rev-vdW-DF2 predicts that an ordered monolayer of the phosphonic acid C6H7O3P (R-PO(OH)2 → RPO3H* + ½ H2, R = phenyl) on pristine Ta(110) (packing density 3.72 molecules/nm², 2 per supercell) (remark: a ring has leant over, and binds through its carbons) has a mean number of surface anchoring bonds of 7 per molecule and an average C–Ta bond length (molecule–surface) of 2.42 angstrom.
PBE0-D3(BJ)/SMD//B3LYP-D4 predicts that the aqueous cleavage of the Zr-O bond of Zr(OH)3-OZr(OH)3 (a cluster model of ZrO2) by acid hydrolysis with H3O⁺ (4 further explicit waters, etchant at 1 mol/L, hydrolysis) (remark: this method missed its lab check; includes the metal's uptake of water; the metal may hold too few waters; forms with a further bridge, which can be much lower, were left out) has a free energy of the pre-reaction complex with respect to the isolated reactants at 25 °C of -97.4 kJ mol⁻¹, a Gibbs free energy of activation for Zr–O bond cleavage at 25 °C relative to the separated reactants of -50.7 kJ mol⁻¹ and a free energy of the product complex with respect to the isolated reactants at 25 °C of -79.5 kJ mol⁻¹.
GGA-PBEsol predicts that the band of the O-H stretch of OH bonded to Ru (one mode per cell) at the reacting site after the step O-Ru(C5H5)(CO)2* + H2O → O-Ru(OH)(CO)2* + CpH (earlier: RuCpEt(CO)2 binds at O-H and loses Et as C2H6) on α-cristobalite SiO2(101) surface with 4.9 single silanol groups per nm² (A_cell = 1.6 nm²) (remark: not checked against measurements; the product may have lower forms) has an IR band intensity per simulation cell (electric field along the surface normal) of 34 km/mol.
r2SCAN with HSE06 band edges gives W on Si's site in ZrSiO4 [I41/amd] (remark: spin-orbit coupling matters here, and is left out; less sure for a partly filled d or f shell; an unsure finite-size correction; the carriers may be the host's own; a charge may not be stable; the host's gap may be too narrow) a trap level E_t − E_v (-4/-3) of 5.91 eV and a trap depth E_c − E_t (-4/-3) of 0.54 eV.
rev-vdW-DF2 gives SiH3SiH2 adsorbed on Ni-terminated δ-Ni2Si(100) (axes b < a < c) precovered with 13.4 Si per nm² (lateral cell area: 1.05 nm²) (remark: the surface itself rearranges) a q_Bader(ads) of 0.07 e, an adsorption-induced work function change of -0.28 eV and a harmonic ν_max of the adsorbate of 2151 cm-1.
r2SCAN+rVV10 predicts that the band of the symmetric N-C stretch of CH3 bonded to N (mixed with the bend of OH bonded to two Al; rock of CH3 bonded to N; one mode per cell) at the reacting site before the step O-H* + O-SiMe2(NMe2)* → (O)2SiMe2* + HNMe2 (earlier: SiMe2(NMe2)2 binds at O-H and loses NMe2 as HNMe2) on hydroxylated α-Al2O3(0001), with 15.3 bridging OH per nm² (1.4 nm² cell) has a mean bond distance of the stretching bonds of 1.456 angstrom, a Cartesian force constant of the bonded pair projected onto the bond axis of 20.2 eV/Å² and a contrib. of named motion to band of 41 %.
r2SCAN ΔSCF predicts that the N_O–Hf_Ga complex in β-gallium oxide [C2/m, no. 12] (charge 0, on the O site with 4 Ga at 1.87 to 2.07 Å and the Ga site with 6 O at 1.94 to 2.07 Å, atom: N with 3 Ga at 1.86 to 2.00 Å and 1 Hf at 2.10 Å, part of the defect) (remark: such values missed their lab check) has a N 1s XPS chemical shift vs. N on the O site (q = -1) of 0.41 eV, an initial-state contribution to the N 1s core-level shift relative to substitutional N on the O site in charge state -1 of 0.37 eV and a N 1s XPS shift due to final-state effects (referenced to nitrogen substituting for oxygen in the -1 charge state) of 0.04 eV.
r2SCAN + one-dimensional multiphonon theory with HSE06 coupling gives Co_Ti in anatase (titanium dioxide) (μ_tot(q = 0) = 1 μB, μ_tot(q = -1) = 2 μB, q = -1 in a metastable atomic configuration) (remark: the same atoms are lower as another defect; a lower electronic state was found; other routes probably dominate; depends on where the coupling is taken; such values missed their lab check badly, and real capture can be far faster) a direct nonradiative multiphonon electron capture cross section at room temperature, initial charge state 0 of 7.8e-18 cm².
LC-ωPBE-D3(BJ)/SMD//B3LYP-D4 gives the aqueous cleavage of the Ge-O bond of Ge(OH)3-OSiH3 (a cluster model of SiGe's oxide) by OH⁻ (4 further explicit waters, etchant at 1 mol/L, associative path) (remark: this method missed its lab check; in ωB97M-V/SMD it lies below a neighboring minimum, so is no barrier from that side) a Gibbs free energy of the second transition state (H transfer) relative to the separated reactants at 25 °C of 13.8 kJ mol⁻¹.
optB88-vdW//rev-vdW-DF2 predicts that the reaction CH3CCH2* → CH3CCH* + H* on Al-terminated Ni2Al3(10-11) (remark: not checked against measurements) has a Δ_rE for separately adsorbed species of -0.46 eV.
PBEsol ΔSCF on r2SCAN+rVV10 geometries gives a surface O atom (bonded to H and In, and to Ga of the adsorbate; 0.8 Å above the adsorbate-free surface's top heavy atom) beside the adsorbed product of the step O-GaMe2* + H2O → O-GaMe(OH)* + CH4 (earlier: GaMe3 binds at O-H and loses Me as CH4) on hydroxylated bixbyite In2O3(111), with 3.4 bridging OH per nm² (coverage 0.56 per nm²) (remark: its lab check passed, but had no case like this; the product may have lower forms) an O 1s BE (vs. E_vac of the adsorbate-free surface, one-point calibration to experiment) of 536.07 eV and an O 1s core-level shift with respect to the substrate line of 2.01 eV.
optB88-vdW//rev-vdW-DF2 gives the reaction Ir(Me-amd)(CO)2* → Ir(CO)2* + Me-amd* on Ir(111) precovered with 11.2 Al per nm² (1.61 nm² cell, Me-amd: N,N'-dimethylacetamidinate) (remark: the same calculation in rev-vdW-DF2 missed its lab check on clean surfaces' barriers; the surface itself rearranges; the search may have missed a lower arrangement of the layer) a transition-state energy relative to the gas-phase reactant of -4.06 eV.